Computed values

Formula & Symmetry & Functional & Remark & Energy of formation [eV/atom] \\
\hline
LiSbSe$_{2}$ & I4$_{1}$/amd, no. 141 & MS-B86bl & - & -0.61 \\
RuRh2Co2Al5 & P2/m & PET-OMat-S (machine-learned potential) & - & -0.81 \\
Zr$_{4}$RuRh$_{3}$ & Amm2, no. 38 & PET-OMAD-S (machine-learned potential) & - & -0.75 \\
TlLaIn2Cl6 & R3 & WC & doubtful: it includes the strain energy of another functional's geometry & -1.45 \\
BaSeP$_{2}$O$_{8}$ & C2/m, no. 12 & r2SCAN+D3(BJ) & doubtful: it includes the strain energy of another functional's geometry & -2.09 \\
Y2Pt4InGa & P-3m1 & r²SCAN & - & -1.10 \\
HgZn2SSe2 & Cm & WC & - & -0.53 \\
KGeF3 & P21/m & SevenNet-l3i5+D3(BJ) (machine-learned potential) & - & -2.55 \\
K$_{2}$Pt & Fm$\bar{3}$m, no. 225 & PET-MAD-S 1.6 (machine-learned potential) & - & -0.05 \\
In$_{2}$PbF$_{4}$ & I4/mmm, no. 139 & r2SCAN+rVV10 & - & -2.16 \\
sodium tetraiodoaluminate & I$\bar{4}$, no. 82 & PET-OMAD-S (machine-learned potential) & doubtful: it relaxed to a cell whose proportions differ from the given one's by over 8% & -1.00 \\
Ti$_{3}$Nb$_{2}$Ru$_{5}$ & P4/mmm, no. 123 & SOGGA & doubtful: it includes the strain energy of another functional's geometry & -0.52 \\
GaAl3As2Sb2 & P3m1 & LDA & doubtful: it includes the strain energy of another functional's geometry & -0.24 \\
Hf$_{8}$Sn & I4/mmm, no. 139 & vdW-DF-C09 & doubtful: it includes the strain energy of another functional's geometry & -0.12 \\
V2PdAu5 & I4/mmm & HSE06 & doubtful: it includes the strain energy of another functional's geometry & -0.21 \\
Sr3Pd3Ga2Sn & Amm2 & GGA-PBEsol & - & -0.65 \\
Ir5RhPt2Al8 & Fmmm & r²SCAN & - & -1.02 \\
HgSb$_{2}$ & I4$_{1}$/amd, no. 141 & rMS-RPBEl & doubtful: it includes the strain energy of another functional's geometry & 0.08 \\
GeBiSbTe4 & P2_1/m, No. 11 & r2SCAN+rVV10 & - & -0.15 \\
InAlPSb & P2$_{1}$/m, no. 11 & LDA & doubtful: it includes the strain energy of another functional's geometry & -0.11 \\
Rb2TeCl2Br4 & I4/m & r2SCAN+D4 & doubtful & -1.41 \\
NbVMoSi & Ama2, no. 40 & r2SCAN+SOC & - & -0.45 \\
Sr8RuIrO12 & R-3 & optB88-vdW & doubtful: it includes the strain energy of another functional's geometry & -2.76 \\
Mg$_{2}$NiAl$_{3}$ & P6$_{3}$/mmc, no. 194 & r²SCAN & - & -0.26 \\
VMoSi & P$\bar{6}$2m, no. 189 & r²SCAN & - & -0.39 \\
UAuSn & P6$_{3}$/mmc, no. 194 & PET-OMat-S (machine-learned potential) & - & -0.24 \\
Y6PbGeC2 & Fm-3m & PET-MAD-S 1.6 (machine-learned potential) & - & -0.73 \\
Zn2SSe & I-42d & MACE-MPA-0 (machine-learned potential) & - & -0.76 \\
SrCaMg$_{4}$Al$_{4}$N$_{8}$ & P1, no. 1 & MS2 & doubtful: it includes the strain energy of another functional's geometry & -1.18 \\
Fe2Co3Pd2 & C2/m & LDA & doubtful: it includes the strain energy of another functional's geometry & 0.10 \\
TaSe2 & C2/m & rVV10 & - & -0.73 \\
Ga$_{5}$P$_{3}$As$_{2}$ & Cm, no. 8 & HSE06 & - & -0.49 \\